Computed values

Task: estimate the DFT-HSE06 result for CdSn5Se6 (space group C2/m).
Answer: calculated smallest valence-to-conduction band gap at the same k-point 0.408 eV